When hexagonal BN (-2.25% (0001) biaxial strain, out-of-plane dimension fixed) is calculated with r2SCAN, the electron band mass is 0.55 m0.